Calculated properties

crystal, space group, case, method, result
Al4 Co2 Mn1, No. 139, -, DFT-r2SCAN, area-weighted mean surface energy from the Wulff construction 1.72 J/m2; largest {hkl} Wulff area fraction 40 %; flatness of the equilibrium crystal shape 1.216; elongation of the equilibrium crystal habit 1; sphericity of the equilibrium crystal shape 0.92; energy of formation of a 5 nm nanocrystal -0.228 eV per atom
Au3 Rh3 Sc2, No. 99, -, r2SCAN+rVV10, area-weighted mean surface energy from the Wulff construction 1.959 J/m2; largest {hkl} Wulff area fraction 28 %; flatness of the equilibrium crystal shape 1.22; elongation of the equilibrium crystal habit 1; sphericity of the equilibrium crystal shape 0.95; energy of formation of a 5 nm nanocrystal -0.450 eV per atom
K1 Nb2 O6 Sr1, No. 123, -, DFT-r2SCAN, area-weighted mean surface energy from the Wulff construction 1.13 J/m2; flatness of the equilibrium crystal shape 1.108; elongation of the equilibrium crystal habit 1; sphericity of the equilibrium crystal shape 0.89; energy of formation of a 5 nm nanocrystal -2.861 eV per atom
TiGa3, Pm-3m, -, DFT-r2SCAN, area-weighted mean surface energy from the Wulff construction 0.418 J/m2; flatness of the equilibrium crystal shape 1; elongation of the equilibrium crystal habit 1; energy of formation of a 5 nm nanocrystal -0.268 eV per atom
Pb1 Si7, No. 215, face: (1 0 0), DFT-PBEsol, area-weighted mean surface energy from the Wulff construction 1.01 J/m2; flatness of the equilibrium crystal shape 1; elongation of the equilibrium crystal habit 1; sphericity of the equilibrium crystal shape 0.98; energy of formation of a 5 nm nanocrystal 0.346 eV per atom; proportion of the equilibrium crystal habit covered by {100} faces 23 %
beta-nickel(II) pyrophosphate, -, face: (3 1 -2), r2SCAN+U, area-weighted mean surface energy from the Wulff construction 0.76 J/m2; sphericity of the equilibrium crystal shape 0.86
In5 La1, No. 65, -, r2SCAN+rVV10, area-weighted mean surface energy from the Wulff construction 0.71 J/m2; flatness of the equilibrium crystal shape 1.036; elongation of the equilibrium crystal habit 1.04; sphericity of the equilibrium crystal shape 0.94; energy of formation of a 5 nm nanocrystal -0.220 eV per atom
MnNi6Al, P4/mmm, -, DFT-r2SCAN, area-weighted mean surface energy from the Wulff construction 2.27 J/m2; flatness of the equilibrium crystal shape 1; sphericity of the equilibrium crystal shape 0.94; energy of formation of a 5 nm nanocrystal -0.103 eV per atom
ordered Sr0.8Ca0.2O, No. 166, -, DFT-r2SCAN, area-weighted mean surface energy from the Wulff construction 0.63 J/m2; largest {hkl} Wulff area fraction 100 %; flatness of the equilibrium crystal shape 1; elongation of the equilibrium crystal habit 1; sphericity of the equilibrium crystal shape 0.81; energy of formation of a 5 nm nanocrystal -2.911 eV per atom
N3 Y4, No. 12, -, DFT-r2SCAN, area-weighted mean surface energy from the Wulff construction 1.087 J/m2; largest {hkl} Wulff area fraction 61 %; flatness of the equilibrium crystal shape 1.04; elongation of the equilibrium crystal habit 1.01; sphericity of the equilibrium crystal shape 0.83; energy of formation of a 5 nm nanocrystal -1.477 eV per atom
Al2 In1 Y2, No. 127, -, r2SCAN+rVV10, area-weighted mean surface energy from the Wulff construction 1.34 J/m2; largest {hkl} Wulff area fraction 43 %; flatness of the equilibrium crystal shape 1; elongation of the equilibrium crystal habit 1.15; sphericity of the equilibrium crystal shape 0.95; energy of formation of a 5 nm nanocrystal -0.315 eV per atom
Al2 Li3 Mg1, No. 141, -, r2SCAN+rVV10, area-weighted mean surface energy from the Wulff construction 0.95 J/m2; flatness of the equilibrium crystal shape 1.01; elongation of the equilibrium crystal habit 1; sphericity of the equilibrium crystal shape 0.97; energy of formation of a 5 nm nanocrystal -0.021 eV per atom